DFT results

When an O atom (neighbours Ga at 1.81 Å (which has 4 O), Zn at 1.90 Å (4 O), Zn at 1.93 Å (4 O); 3.65 Å from the defect) at an O vacancy holding one H (charge 0; as H on metal; the missing O was bonded to 1 In, 2 Ga and 1 Zn; nearest metals Ga at 1.8 Å, In at 2.5 Å, Ga at 2.6 Å, Zn at 2.6 Å and Zn at 3.3 Å) in a-InGaZnO4 at a low density of 5.53 g/cm³ is calculated with DFT (r2SCAN) (remark: a learned potential made the glass; it may ionize in a larger cell; this form is never the stable one in HSE06), the net s spin on the atom (in its PAW sphere) is 0.007 electrons and the net p spin on the atom (in its PAW sphere) is 0.050 electrons.